{"formula": "cubic Cs2RbScF6(1 1 0) surface", "sg": "Fm-3m", "case": "13.2 Å slab", "xc": "HSE06", "ionization energy [eV]": 8.5}
{"formula": "rhombohedral SiSb2Te4", "sg": "R-3m", "case": "two-dimensional (2D) nanosheet, layer count 1", "xc": "LDA", "mean electron effective mass [m_e]": 0.08}
{"formula": "monoclinic Hf4NbCN4", "sg": "Cm", "case": "neutral O in an interstitial position, 30 atoms per supercell", "xc": "PBEsol", "density of states within about 0.4 eV of the Fermi level [states/eV per atom]": 0.271}
{"formula": "trigonal Zn4STe3", "sg": "P3m1", "case": "Te-site Bi (site 2 of 3), 1 out of 12", "xc": "SevenNet-l3i5 (machine-learned potential)", "substitution energy [eV]": 1.5}